compound, system, theory, remark, result
amorphous Ga-Zn-O with Ga:Zn = 1:1, "O atom (bonded to 2 Ga and 1 Zn; to 2 Ga and 2 Zn without the defect; 3.00 Å from the defect) at interstitial H (charge +1; as a hydroxyl; nearest metals Ga at 2.4 Å, Zn at 2.6 Å, Zn at 2.9 Å, Ga at 3.2 Å and Zn at 3.2 Å)", LAK on r2SCAN geometries, such values missed their lab check; a learned potential made the glass; includes a lasting rearrangement of the glass, electric quadrupole coupling constant C_Q of the O-17 nucleus 4.85 MHz
reaction Rh(CH2CHCH2)(CO)2* → Rh(CH2CHCH)(CO)2* + H* on Si-terminated MnP-type RhSi(011) (axes b < a < c) precovered with 3.8 CH2CHCH2 per nm², 1.58 nm² cell, optB88-vdW//rev-vdW-DF2, "the same calculation in rev-vdW-DF2 missed its lab check on clean surfaces' barriers; the layer has a lower arrangement that the search missed; the barrier may be far too high, as the path may not begin at the reactant's lowest pose; the barrier may be too low, as DFT didn't follow the whole path; any barrier to entering the layer is left out", apparent activation energy relative to the gas-phase reactant -0.30 eV
wurtzite gallium(III) nitride, "pair made of Mg incorporated on the Ga sublattice and Be incorporated on the Ga sublattice, charge -1, spin 1/2, about C1 symmetry, nucleus: Ga with 4 N at 1.93 to 1.97 Å, 1.97 Å from the atom with the most spin", DD-PBE0 on HSE06 geometries, the isotropic part lacks core polarization, A_iso(⁶⁹Ga) -91.9 MHz; ⁶⁹Ga anisotropic hyperfine parameter b (A∥ = a + 2b) 2.13 MHz
m-zirconium dioxide, "pair made of Y incorporated on the Zr sublattice and Mg incorporated on the Zr sublattice, charge 0, spin 1/2, about C1 symmetry, nucleus: O with 1 O at 1.32 Å, 1 Zr at 2.28 Å and 1 Y at 2.40 Å, 1.32 Å from the atom with the most spin", HSE06, -, ¹⁷O principal hyperfine coupling constant (smallest in magnitude) 32.1 MHz; principal component of A(¹⁷O) with the second-largest magnitude 35.2 MHz; ¹⁷O principal hyperfine coupling constant (largest in magnitude) -191 MHz; core-polarization contribution to the ¹⁷O isotropic hyperfine coupling constant 61.5 MHz